{"compound": "amorphous multicomponent oxide with In, Ga and Zn cations in a mole ratio of 5:1:3", "system": "O atom (bonded to 2 In and 2 Zn; 3.45 Å from the defect) at interstitial H (charge -1; as a hydroxyl; nearest metals Zn at 2.3 Å, In at 2.6 Å, Ga at 2.8 Å, In at 2.9 Å and Zn at 3.0 Å)", "method": "DFT (r2SCAN)", "remark": "such values missed their lab check; a learned potential made the glass; it may ionize in a larger cell; metals trap two of the electrons, and in HSE06 such forms are almost never as stable as charge +1; the sign means little, as η is near 1", "electric quadrupole coupling constant C_Q of the O-17 nucleus [MHz]": 0.60, "quadrupole asymmetry parameter η": 0.95}
{"compound": "amorphous In-Ga-O with In:Ga = 1:5", "system": "O atom (bonded to 3 Ga; 2.86 Å from the defect) at an O vacancy (charge 0; the missing O was bonded to 1 In and 2 Ga; nearest metals Ga at 1.5 Å, Ga at 1.7 Å, In at 2.2 Å, Ga at 3.5 Å and Ga at 3.6 Å)", "method": "HSE06 on r²SCAN geometries", "remark": "such values missed their lab check; a learned potential made the glass", "electric quadrupole coupling constant C_Q of the O-17 nucleus [MHz]": 6.97}
{"compound": "amorphous In-Ga-Zn oxide (In:Ga:Zn = 2:3:1)", "system": "O atom (bonded to 1 In and 2 Ga; 3.79 Å from the defect) at an O vacancy holding one H (charge -1; as H on metal; the missing O was bonded to 1 In and 2 Ga; nearest metals In at 1.8 Å, Ga at 1.8 Å, Ga at 2.4 Å, Zn at 2.8 Å and In at 2.9 Å)", "method": "LAK on r²SCAN geometries", "remark": "such values missed their lab check; a learned potential made the glass; metals trap two of the electrons, and in HSE06 such forms are almost never as stable as charge +1", "electric quadrupole coupling constant C_Q of the O-17 nucleus [MHz]": 5.43}
{"compound": "amorphous In-Ga oxide (In:Ga = 3:1)", "system": "O atom (neighbours Ga at 1.96 Å (which has 5 O), In at 2.22 Å (4 O), In at 2.25 Å (6 O), In at 2.27 Å (5 O); 2.55 Å from the defect) at an O vacancy holding one H (charge -1; as H on metal; the missing O was bonded to 3 In and 1 Ga; nearest metals In at 2.1 Å, In at 2.2 Å, Ga at 2.5 Å, In at 2.7 Å and In at 3.6 Å)", "method": "DFT (r2SCAN)", "remark": "such values missed their lab check; a learned potential made the glass; it may ionize in a larger cell; metals trap two of the electrons, and in HSE06 such forms are almost never as stable as charge +1", "electric quadrupole coupling constant C_Q of the O-17 nucleus [MHz]": -1.62, "quadrupole asymmetry parameter η": 0.66}
{"compound": "amorphous Ga-Zn-O with Ga:Zn = 5:1", "system": "O atom (bonded to 1 Ga and 2 Zn; 2.72 Å from the defect) at an O vacancy with one H 2.9 Å away (charge -1; as H on metal; the missing O was bonded to 3 Ga; the metals nearest to the vacant site are Ga at 1.5 Å, Ga at 1.6 Å, Ga at 2.1 Å, Ga at 3.1 Å and Ga at 3.5 Å)", "method": "DFT (r2SCAN)", "remark": "such values missed their lab check; a learned potential made the glass; metals trap two of the electrons", "electric quadrupole coupling constant C_Q of the O-17 nucleus [MHz]": 5.45, "quadrupole asymmetry parameter η": 0.35}
{"compound": "amorphous multicomponent oxide with In, Ga and Zn cations in a mole ratio of 4:1:1", "system": "O atom (bonded to 2 In and 1 Ga; 2.88 Å from the defect) at an O vacancy holding one H (charge +1; as H on metal; the missing O was bonded to 3 In and 1 Zn; nearest metals In at 2.2 Å, In at 2.3 Å, Zn at 2.5 Å, In at 2.6 Å and Ga at 3.3 Å)", "method": "HSE06 on r²SCAN geometries", "remark": "such values missed their lab check; a learned potential made the glass", "electric quadrupole coupling constant C_Q of the O-17 nucleus [MHz]": 3.61}
{"compound": "amorphous Ga-Zn-O with Ga:Zn = 2:1", "system": "O atom (bonded to 2 Ga and 1 Zn; 3.11 Å from the defect) at an O vacancy holding one H (charge +1; as H on metal; the missing O was bonded to 3 Ga; nearest metals Ga at 1.6 Å, Ga at 2.7 Å, Ga at 3.2 Å, Ga at 3.4 Å and Zn at 3.4 Å)", "method": "HSE06 on r²SCAN geometries", "remark": "such values missed their lab check; a learned potential made the glass; the sign means little, as η is near 1", "electric quadrupole coupling constant C_Q of the O-17 nucleus [MHz]": -5.36}
{"compound": "amorphous In-Ga oxide (In:Ga = 1:1)", "system": "O atom (bonded to 1 In and 2 Ga; 2.84 Å from the defect) at an O vacancy holding one H (charge -1; as H on metal; the missing O was bonded to 1 In and 2 Ga; nearest metals Ga at 2.0 Å, Ga at 2.2 Å, In at 2.3 Å, In at 2.8 Å and In at 3.5 Å)", "method": "DFT (r2SCAN)", "remark": "such values missed their lab check; a learned potential made the glass; metals trap two of the electrons, and in HSE06 such forms are almost never as stable as charge +1; includes a lasting rearrangement of the glass", "electric quadrupole coupling constant C_Q of the O-17 nucleus [MHz]": 4.93, "quadrupole asymmetry parameter η": 0.35}